Calculated properties

## SrCaH4 (Pnma)
hybrid DFT (HSE06) results
calculated band gap: 4.06 eV

## Sr3PN (110) (Pm-3m, cubic)
r2SCAN+rVV10 results
ionization energy: 1.77 eV